DFT results

Be2TeSe [I-42d, no. 122], substitutional nickel impurity at the beryllium site
functional: r2SCAN with HSE06 band edges
no. of unpaired e⁻ (charge +1): 3
no. of unpaired e⁻ (charge 0): 2
no. of unpaired e⁻ (charge -1): 1

AgC6F5 [Cmcm], F vacancy, site 8g at 0.24 0.16 0.25
functional: r2SCAN+rVV10 with HSE06 band edges
remark: further charges may be stable
no. of unpaired e⁻ (charge +1): 0.00
no. of unpaired e⁻ (charge 0): 1
no. of unpaired e⁻ (charge -1): 0.00